First-principles data

According to r2SCAN+rVV10, K2MgZrSe4 (space group P2/m) has a mean Bader basin volume (K) of 20.8 Å³, a mean Bader basin volume (Mg) of 6.2 Å³, a mean Bader basin volume (Zr) of 13.7 Å³ and a mean Bader basin volume (Se) of 36.3 Å³.
According to r2SCAN, thallium fluoroberyllate (space group Pnma) has a mean Bader basin volume (Tl) of 27.1 Å³, a mean Bader basin volume (Be) of 1.3 Å³ and a mean Bader basin volume (F) of 14.7 Å³.
At the r2SCAN level, Ca2Ni2Si (space group C2/c) shows a mean Bader basin volume (Ca) of 14.1 Å³, a mean Bader basin volume (Ni) of 20.9 Å³ and a mean Bader basin volume (Si) of 22.8 Å³.
At the r2SCAN level, TiTaMn2 (space group Fm-3m) shows a mean Bader basin volume (Ti) of 9.5 Å³, a mean Bader basin volume (Ta) of 15.6 Å³ and a mean Bader basin volume (Mn) of 14.7 Å³.
At the r2SCAN level, Na3Pt9B5 (space group Cmcm) shows a mean Bader basin volume (Na) of 8.6 Å³, a mean Bader basin volume (Pt) of 20.3 Å³ and a mean Bader basin volume (B) of 6.5 Å³.
At the r2SCAN level, Th2NbB6C3 (space group P6/mmm) shows a mean Bader basin volume (Th) of 18.0 Å³, a mean Bader basin volume (Nb) of 13.7 Å³, a mean Bader basin volume (B) of 7.4 Å³ and a mean Bader basin volume (C) of 12.8 Å³.
At the r2SCAN level, BiNb4Se8 (space group Imm2) shows a mean Bader basin volume (Bi) of 27.3 Å³, a mean Bader basin volume (Nb) of 14.8 Å³ and a mean Bader basin volume (Se) of 28.2 Å³.
According to r2SCAN, TaCoGa2 (space group P4/mmm) has a mean Bader basin volume (Ta) of 16.4 Å³, a mean Bader basin volume (Co) of 12.2 Å³ and a mean Bader basin volume (Ga) of 13.5 Å³.
At the r2SCAN+rVV10 level, La2SbS (space group P-3m1) shows a mean Bader basin volume (La) of 23.7 Å³, a mean Bader basin volume (Sb) of 42.0 Å³ and a mean Bader basin volume (S) of 29.6 Å³.
At the r2SCAN level, Sr2InTaO6 (space group Fm-3m) shows a mean Bader basin volume (Sr) of 17.1 Å³, a mean Bader basin volume (In) of 10.6 Å³, a mean Bader basin volume (Ta) of 8.6 Å³ and a mean Bader basin volume (O) of 13.9 Å³.
According to r2SCAN+U+rVV10, Na2CeTiCl8 (space group P2/m) has a mean Bader basin volume (Na) of 9.1 Å³, a mean Bader basin volume (Ce) of 20.4 Å³, a mean Bader basin volume (Ti) of 9.7 Å³ and a mean Bader basin volume (Cl) of 32.7 Å³.
At the r2SCAN+rVV10 level, CsNa3Tl2I6 (space group C2/m) shows a mean Bader basin volume (Cs) of 38.7 Å³, a mean Bader basin volume (Na) of 10.6 Å³, a mean Bader basin volume (Tl) of 34.8 Å³ and a mean Bader basin volume (I) of 55.0 Å³.